Simulation summary

Within PBEsol+DMFT, Mo$_{2}$TiC$_{3}$ (I4/mmm) is found to have a maximum long-time d-shell magnetic moment in the paramagnetic phase of 0.095 Bohr magnetons, a maximum short-time (τ = 0) d-shell moment of 1.728 Bohr magnetons and a quasiparticle mass enhancement factor m*/m$_{b}$ of 1.089.